Calculated properties

formula; symmetry; case; theory; result
Zr5Pb3O; P63/mcm; -; LDA; density of states N(E) averaged over approximately EF ± 0.4 eV 0.551 states/eV per atom
Cu₂Au₃Co₃Sc₈; I4/mmm, tetragonal; -; PBEsol; "density of states N(E) averaged over approximately EF ± 0.4 eV 0.737 states/eV per atom; mixing energy relative to Sc₄Au₃Cu and Sc₄Co₃Cu in the P4/mmm structure 48.52 meV atom⁻¹"
PtZn2Al; P63/mmc; neutral Al-on-Zn antisite, 32-atom cell; r2SCAN+SOC; density of states N(E) averaged over approximately EF ± 0.4 eV 0.200 states/eV per atom
Pt3Au2Cu4; C2/m; -; r2SCAN-L; density of states N(E) averaged over approximately EF ± 0.4 eV 0.460 states/eV per atom
La2Ni4GeSi3; P-4m2; neutral La-on-Ni antisite (site 2 of 3), 30-atom cell; PBEsol; density of states N(E) averaged over approximately EF ± 0.4 eV 0.529 states/eV per atom
Mo₂WTa₂; Fmm2, orthorhombic; V_Mo⁰ (8-fold site), 35-atom host supercell; HSE06; density of states N(E) averaged over approximately EF ± 0.4 eV 0.569 states/eV per atom
iron dinitride; Pnnm, orthorhombic; -; rVV10; "density of states N(E) averaged over approximately EF ± 0.4 eV 0.866 states/eV per atom; spin polarization ratio near the Fermi energy -13.57 %; maximum site-projected spin moment 0.097 μ_B"
La3Ni2N3P2; I4/mmm; -; HSE03; density of states N(E) averaged over approximately EF ± 0.4 eV 0.238 states/eV per atom